Calculated properties

With r2SCAN meta-GGA, we obtain for calcium thallium nitride (Ca2Tl2N) [P-3m1] a CIE 1976 lightness of 81, a CIELAB red-green coordinate a* of -4, a CIE 1976 b* coordinate of 1 and a CIELAB chroma of 4.